At the HSE06 (partly with r2SCAN force constants) + T-matrix and Boltzmann transport level, an Ir_Si center in β-Si3N4 (charge +1, no free-carrier scattering, 1e20 defects/cm³, averaged over directions) (remark: the same calculation in r2SCAN missed its lab check on dopants that give free carriers; this method makes the pure crystal's conductivity far too high) shows a lattice thermal conductivity κL at 300 K in the mass-only approximation for defect scattering of 67.0 W m-1 K-1.
According to HSE06 (partly with r2SCAN force constants) + T-matrix and Boltzmann transport, an Al_Zn center in ZnInGaO4 (R3m, no. 160) (ordered model, charge +1, no free-carrier scattering, 1e20 defects/cm³) (remark: the same calculation in r2SCAN missed its lab check on dopants that give free carriers; the defect's scattering is probably a little low; the real, disordered material conducts heat much less well) has a c-axis lattice thermal conductivity κL at 300 K of 16.7 W m-1 K-1.
According to r2SCAN + T-matrix and Boltzmann transport, a Re_Ga center in GaN (charge +2, 2 unpaired electrons, no free-carrier scattering, averaged over directions) (remark: this method missed its lab check on dopants that give free carriers; the defect's scattering is probably a little low; leaves out scattering by the defect's spin or reorientation) has a phonon thermal conductivity at 300 K and a defect density of 1 × 10¹⁷ cm⁻³ of 240 W m-1 K-1, a κL at 300 K with 1 × 10¹⁸ defects/cm³ of 232 W m-1 K-1, a κL at 300 K with 1 × 10¹⁹ defects/cm³ of 186 W m-1 K-1, a 300 K lattice thermal conductivity at a defect density of 1E20 cm-3 of 89.7 W m-1 K-1 and a κ_lat(300 K) at a defect concentration of 1×10²¹ cm⁻³ of 30.5 W m-1 K-1.
According to HSE06 (partly with r2SCAN force constants) + T-matrix and Boltzmann transport, an Ar_i center in C (Fd-3m, no. 227) (neutral) (remark: the same calculation in r2SCAN missed its lab check; from a small supercell, whose images affect the defect strongly) has a phonon thermal conductivity at 300 K and a defect density of 1 × 10¹⁷ cm⁻³ of 2590 W m-1 K-1, a κL at 300 K with 1 × 10¹⁸ defects/cm³ of 2430 W m-1 K-1, a κL at 300 K with 1 × 10¹⁹ defects/cm³ of 1660 W m-1 K-1 and a 300 K lattice thermal conductivity at a defect density of 1E20 cm-3 of 671 W m-1 K-1.
According to HSE06 (partly with r2SCAN force constants) + T-matrix and Boltzmann transport, Mn on In's site in bixbyite In2O3 (Ia-3) (C2-symmetric In site, charge +2, 2 unpaired electrons, no free-carrier scattering, 1e20 defects/cm³) (remark: the same calculation in r2SCAN missed its lab check on dopants that give free carriers; the defect's scattering is probably a little low; leaves out scattering by the defect's spin or reorientation) has a lattice contribution to thermal conductivity at 300 K including boundary scattering with Lb = 20 nm of 3.18 W m-1 K-1, a lattice contribution to thermal conductivity at 300 K including boundary scattering with Lb = 100 nm of 4.96 W m-1 K-1 and a lattice contribution to thermal conductivity at 300 K including boundary scattering with Lb = 1000 nm of 8.15 W m-1 K-1.
At the r2SCAN + T-matrix and Boltzmann transport level, Ni on Si's site in 4H-SiC (P63mc) (4H polytype, hexagonal (h) Si site, charge -2, 2 unpaired electrons, no free-carrier scattering, 1e20 defects/cm³) (remark: this method missed its lab check on dopants that give free carriers; the defect's scattering is probably a little low; leaves out scattering by the defect's spin or reorientation) shows a 300 K lattice thermal conductivity k⊥c of 182 W m-1 K-1 and a c-axis lattice thermal conductivity κL at 300 K of 159 W m-1 K-1.
At the PBEsol (partly with r2SCAN force constants) + T-matrix and Boltzmann transport level, an Al_i center in α-Ga2O3 (R-3c, no. 167) (charge +3, no free-carrier scattering, 1e20 defects/cm³) (remark: the same calculation in r2SCAN missed its lab check on dopants that give free carriers; the defect's scattering is probably a little low) shows a 300 K lattice thermal conductivity k⊥c of 11.1 W m-1 K-1 and a c-axis lattice thermal conductivity κL at 300 K of 11.8 W m-1 K-1.
According to r2SCAN + T-matrix and Boltzmann transport, a N_Sb center in AlSb (charge -1, 1 unpaired electron, no free-carrier scattering, 1e20 defects/cm³) (remark: this method missed its lab check on dopants that give free carriers; leaves out scattering by the defect's spin or reorientation) has a lattice thermal conductivity κL at 300 K in the mass-only approximation for defect scattering of 32.1 W m-1 K-1.
At the r2SCAN + T-matrix and Boltzmann transport level, a Cr_B center in zinc blende BP (charge -1, no free-carrier scattering, 1e20 defects/cm³) (remark: this method missed its lab check on dopants that give free carriers) shows a lattice contribution to thermal conductivity at 300 K including boundary scattering with Lb = 20 nm of 25.6 W m-1 K-1, a lattice contribution to thermal conductivity at 300 K including boundary scattering with Lb = 100 nm of 54.2 W m-1 K-1 and a lattice contribution to thermal conductivity at 300 K including boundary scattering with Lb = 1000 nm of 93.2 W m-1 K-1.
At the r2SCAN + T-matrix and Boltzmann transport level, interstitial Fe in α-Al2O3 (R-3c) (neutral, 2 unpaired electrons, 1e20 defects/cm³, averaged over directions) (remark: this method missed its lab check; leaves out scattering by the defect's spin or reorientation; may not be converged in the phonon mesh) shows a lattice thermal conductivity κL at 300 K with the defect modeled as a massless force-constant perturbation of 27.0 W m-1 K-1.
At the r2SCAN + T-matrix and Boltzmann transport level, a Pd_Mg center in MgO (neutral, 2 unpaired electrons, 1e20 defects/cm³) (remark: this method missed its lab check; leaves out scattering by the defect's spin or reorientation) shows a lattice thermal conductivity κL at 300 K in the mass-only approximation for defect scattering of 44.0 W m-1 K-1 and a lattice thermal conductivity κL at 300 K including only the force-constant perturbation of the defect of 48.9 W m-1 K-1.
At the r2SCAN + T-matrix and Boltzmann transport level, Si on In's site in wurtzite InN (P63mc) (charge +1, no free-carrier scattering, 1e20 defects/cm³, averaged over directions) (remark: this method missed its lab check on dopants that give free carriers) shows a lattice thermal conductivity κL at 300 K in the mass-only approximation for defect scattering of 71.6 W m-1 K-1.